Calculated properties

Compound & Symmetry & Case & Theory & Remark & Result \\
\hline
WMo2S3Se3 & P3m1 & Bi substituting for Se (site 2 of 3), 1 in 12 & rVV10 & doubtful: the moment doesn't fit the electron count, so bands are partly filled on this k-mesh & net spin moment of the cell 0.746 μB; largest spin moment on one atom 0.098 μB \\
RhIr2Fe(110) slab & Pmm2, no. 25 & 6.5 Å film & HSE06 & not the ground state & net magnetic moment 1.03 μB per atom \\
Cu5Ni4 & I4/mmm, no. 139 & - & PBEsol & - & volume 10.8 Å³ per atom \\
YB2C(010) slab & Pbam, no. 55 & 10.2 Å film & optB86b-vdW & doubtful: it includes the strain energy of another functional's geometry & surface energy 2.98 J/m² \\